- Mn2PtAl3 [Pmmm], spins parallel: HISS (remark: doubtful) atomic volume 15 Å^3/atom
- TiPt2S5Se [P3m1]: r2SCAN+D3(BJ) a-axis length 3.526 Å, c-axis lattice parameter 16.20 Å, D_calc 6.450 g/cm³, mean nearest-neighbor separation 2.411 Å, shortest Ti–X distance (X in the first shell) 2.422 Å, longest Ti bond length in the first coordination shell 2.567 Å